Simulation summary

* Nb2AlC MAX phase, Cd substituting for Al (CdAl), 12.5% Cd-doped: HSE12s density of states within about 0.4 eV of the Fermi level 0.320 states/eV per atom
* ZrRhAs [Pnma], Cu substituting for Rh (CuRh), 25% Cu-doped: HSE06 density of states within about 0.4 eV of the Fermi level 0.350 states/eV per atom
* La4MgIn3 [R-3m]: mBEEF density of states within about 0.4 eV of the Fermi level 0.759 states/eV per atom
* TiPtTe4 [P-3m1], neutral vacant Te site (VTe) (next to 3 Pt), 24-site supercell: HSE12s density of states within about 0.4 eV of the Fermi level 0.367 states/eV per atom
* NbTi5C6 [P-3m1], Mg substituting for Ti (site 1 of 3), 1 in 20: HSE06 density of states within about 0.4 eV of the Fermi level 0.144 states/eV per atom
* Ni3PtTiSi3 [Cmm2]: HSE06 density of states within about 0.4 eV of the Fermi level 0.298 states/eV per atom
* TaNbNi [Fmmm], Pd substituting for Ni, 1 in 12: r2SCAN density of states within about 0.4 eV of the Fermi level 0.908 states/eV per atom
* Sc3Ni8In [P3m1]: r²SCAN+rVV10 density of states within about 0.4 eV of the Fermi level 0.793 states/eV per atom
* CaMgIn [P31m], neutral Mg on the Ca site (MgCa), 27-site supercell: BLYP density of states within about 0.4 eV of the Fermi level 0.579 states/eV per atom
* η2-AlCu [C2/m]: r²SCAN+SOC density of states within about 0.4 eV of the Fermi level 0.201 states/eV per atom
* Hf4GeSi [P4/mcc]: r²SCAN+SOC density of states within about 0.4 eV of the Fermi level 0.400 states/eV per atom
* Au5AgSb [P4/mmm], neutral vacant Au site (VAu) (10-fold site), 28-site supercell: HISS density of states within about 0.4 eV of the Fermi level 0.295 states/eV per atom
* TaNb4W5 [P4/mmm], neutral Nb on the W site (NbW) (site 2 of 3), 40-site supercell: r²SCAN+rVV10 density of states within about 0.4 eV of the Fermi level 0.738 states/eV per atom
* tungsten diarsenide [C2/m], Ta substituting for W (TaW), 25% Ta-doped: PBEsol density of states within about 0.4 eV of the Fermi level 0.424 states/eV per atom
* potassium copper fluoride [Pm-3m], neutral interstitial H (H(i)), 40-site supercell: HSE06 density of states within about 0.4 eV of the Fermi level 0.249 states/eV per atom
* NiAs-type titanium monoselenide [P63/mmc], Al substituting for Ti (AlTi), site fraction 1/18: r2SCAN (remark: doubtful: the cells may differ in a second way, such as a distortion that only some of them made, so their differences needn't come from the stated change) density of states within about 0.4 eV of the Fermi level 0.751 states/eV per atom
* Hf2MoPt [P4/mmm], W substituting for Hf (WHf), site fraction 1/16: PBEsol density of states within about 0.4 eV of the Fermi level 0.635 states/eV per atom
* Ni3Ti-type TiPd3, As substituting for Ti (AsTi) (site 2 of 2), 25% As-doped: EV93 density of states within about 0.4 eV of the Fermi level 0.529 states/eV per atom
* Hf2Ta2NbC5 [I4/mmm], neutral vacant Ta site (VTa), 50-site supercell: r²SCAN+SOC density of states within about 0.4 eV of the Fermi level 0.228 states/eV per atom
* Y6RuGa2 [P31m], neutral vacant Y site (VY) (12-fold site), 27-site supercell: HSE06 (remark: doubtful: the average over energy may be far from the value at the Fermi level itself, and can even change the other way) density of states within about 0.4 eV of the Fermi level 0.741 states/eV per atom
* La2Cu2O5 [Pbam], As substituting for Cu (AsCu), site fraction 1/8: r2SCAN density of states within about 0.4 eV of the Fermi level 0.198 states/eV per atom
* HfNb3CN2 [C2], Si substituting for C, 1 in 5: HSE06 density of states within about 0.4 eV of the Fermi level 0.324 states/eV per atom
* SrMg2In6 [Immm], neutral vacant Sr site (VSr), 36-site supercell: LDA density of states within about 0.4 eV of the Fermi level 0.391 states/eV per atom
* Ba2Mg4In3Ga [C222], Ag substituting for In (AgIn) (5-fold site), site fraction 1/9: HSE06 density of states within about 0.4 eV of the Fermi level 0.506 states/eV per atom
* CoCuAl2 [Fm-3m], neutral Al-on-Co antisite, 32-atom cell: r2SCAN density of states within about 0.4 eV of the Fermi level 0.414 states/eV per atom
* GeSi12C3 [P1]: HSE06 density of states within about 0.4 eV of the Fermi level 0.068 states/eV per atom
* Ta4MoSi3C8 [P3m1]: r2SCAN density of states within about 0.4 eV of the Fermi level 0.403 states/eV per atom
* B19 TiPd, Co substituting for Pd (CoPd), 6.25% Co-doped: PBEsol density of states within about 0.4 eV of the Fermi level 1.155 states/eV per atom
* TaVN [P3m1], Bi substituting for Ta (Bi(Ta)), site fraction 1/9: r²SCAN+SOC density of states within about 0.4 eV of the Fermi level 0.622 states/eV per atom
* Ba2MgAg2 [P4/mbm], neutral Mg vacancy, 30-atom cell: r2SCAN density of states within about 0.4 eV of the Fermi level 0.701 states/eV per atom
* Ba2Mg6Ga3 [P31m], neutral vacant Ga site (VGa), 33-site supercell: PBEsol density of states within about 0.4 eV of the Fermi level 0.659 states/eV per atom
* ScInBiO2 [I4mm]: MS1 density of states within about 0.4 eV of the Fermi level 0.203 states/eV per atom